CaAg2SnS4 (calcium silver tin sulfide) in I-42m, #121, neutral vacant Ag site (VAg), 32-atom supercell, elemental reference states
functional: SG4
remark: doubtful: it includes the strain energy of another functional's geometry
defect formation enthalpy ΔHf: 1.29 eV

NaBa3Ta2O9 in P-3m1, neutral O vacancy (next to 1 Ta), 45-atom cell, from the pure elements
functional: HSE
remark: doubtful: it includes the strain energy of another functional's geometry
defect formation enthalpy ΔHf: -2.68 eV

ordered Mg0.5Cd0.5Te in C2/m, #12, neutral Cd-on-Te antisite defect (CdTe) (next to 4 Cd and 2 Mg), 48-atom supercell, elemental reference states
functional: GGA-PBEsol
defect formation enthalpy ΔHf: 0.97 eV

Cs2PdH2 (cesium palladium hydride) in Pnnm, #58, neutral vacant H site (VH), 30-atom supercell, elemental reference states
functional: PET-OMat-S+D3(BJ) (machine-learned potential)
defect formation enthalpy ΔHf: 1.40 eV

ordered In0.5Al0.5P in Pmm2, #25, neutral vacant P site (VP) (site 3 of 6), 24-atom supercell, elemental reference states
functional: AM05
remark: doubtful: it includes the strain energy of another functional's geometry
defect formation enthalpy ΔHf: 3.08 eV

Pt5S2Se3Te5 in P3m1, neutral Se vacancy (site 2 of 3), 60-atom cell, from the pure elements
functional: MS-PBEl
remark: doubtful: it includes the strain energy of another functional's geometry
defect formation enthalpy ΔHf: 1.49 eV

Sn2ZnO3 (tin zinc oxide) in Pmmn, #59, neutral vacant O site (VO) (next to 2 Sn and 2 Zn), 24-atom supercell, elemental reference states
functional: MACE-MPA-0 (machine-learned potential)
remark: doubtful: it includes the strain energy of another functional's geometry
defect formation enthalpy ΔHf: 3.18 eV

Sr2CrNbO6 (strontium chromium niobium oxide) in C2/m, #12, neutral vacant Sr site (VSr), 30-atom supercell, elemental reference states
functional: GGA-PBEsol
remark: not the ground state
defect formation enthalpy ΔHf: 5.63 eV

Ti5Cu3Al2 in P3m1, neutral Al vacancy (site 1 of 2), 40-atom cell, from the pure elements
functional: r²SCAN
defect formation enthalpy ΔHf: 2.29 eV

In2AlN2As in P3m1, neutral N vacancy (next to 4 In), 24-atom cell, from the pure elements
functional: DFT-LDA
remark: doubtful: it includes the strain energy of another functional's geometry
defect formation enthalpy ΔHf: 2.01 eV

NbMo3SSe7 in P3m1, neutral Mo vacancy (site 2 of 3), 36-atom cell, from the pure elements
functional: r2SCAN+rVV10
defect formation enthalpy ΔHf: 5.73 eV

Y-Fe-Ga compound YFe6Ga6 in Immm, #71, neutral vacant Ga site (VGa) (site 3 of 3), 26-atom supercell, elemental reference states
functional: HSE
remark: doubtful: it includes the strain energy of another functional's geometry
defect formation enthalpy ΔHf: 2.40 eV

Li2H4O2BrI in Pmm2, #25, neutral vacant H site (VH) (site 1 of 2), 40-atom supercell, elemental reference states
functional: GGA-PBEsol
defect formation enthalpy ΔHf: 2.35 eV

FeNbF6 (iron niobium fluoride) in Fm-3m, #225, neutral vacant Nb site (VNb), 32-atom supercell, elemental reference states
functional: GGA-PBEsol
defect formation enthalpy ΔHf: 5.52 eV

ordered Ba0.5Sr0.5PdGa in P-3m1, #164, neutral Ba self-interstitial (Ba_i), 24-atom supercell, elemental reference states
functional: r2SCAN-L
remark: doubtful: it includes the strain energy of another functional's geometry
defect formation enthalpy ΔHf: 2.17 eV

ordered PtS0.25Se1.75 in P3m1, #156, neutral vacant Se site (VSe) (site 4 of 7), 36-atom supercell, elemental reference states
functional: r2SCAN+D3(BJ)
defect formation enthalpy ΔHf: 2.03 eV

Rh-Ga compound Rh3Ga4 in R-3m, #166, neutral vacant Rh site (VRh) (11-fold site), supercell size: 28 atoms, chemical potential limit: Rh-rich
functional: r2SCAN+SOC
defect formation enthalpy ΔHf: 1.43 eV

ordered Ta0.5Nb0.5Ru2Rh in Pmm2, #25, neutral vacant Nb site (VNb), 32-atom supercell, elemental reference states
functional: MS-B86bl
remark: doubtful: it includes the strain energy of another functional's geometry
defect formation enthalpy ΔHf: 5.03 eV

La2Rh4CuSn3 in P-4m2, neutral Sn-on-Rh antisite (site 3 of 3), 30-atom cell, from the pure elements
functional: optB88-vdW
remark: doubtful: it includes the strain energy of another functional's geometry
defect formation enthalpy ΔHf: 1.32 eV

Mg4IrPdGe2 (magnesium iridium palladium germanide) in P-6m2, #187, neutral vacant Ge site (VGe) (next to 3 Ir), 32-atom supercell, elemental reference states
functional: HSE
remark: doubtful: it includes the strain energy of another functional's geometry
defect formation enthalpy ΔHf: 2.67 eV

Hf4ZrSe5Te5 in P3m1, neutral Se vacancy (site 3 of 5), 45-atom cell, from the pure elements
functional: r2SCAN+D3(BJ)
defect formation enthalpy ΔHf: 3.69 eV

Zr-Au-In compound Zr3Au2In in P4/mmm, #123, neutral vacant Zr site (VZr) (next to 4 Au, 4 In and 4 Zr), 24-atom supercell, elemental reference states
functional: HSE
remark: doubtful: it includes the strain energy of another functional's geometry
defect formation enthalpy ΔHf: 2.03 eV

Mg-Ni-Ag compound Mg2NiAg in Fm-3m, #225, neutral vacant Ag site (VAg), 32-atom supercell, elemental reference states
functional: r²SCAN
defect formation enthalpy ΔHf: 0.61 eV

ordered Hg0.2Zn0.8S0.6Se0.4 in Imm2, #44, neutral Se-on-S antisite defect (SeS) (site 3 of 3), 30-atom supercell, elemental reference states
functional: r²SCAN
defect formation enthalpy ΔHf: 0.19 eV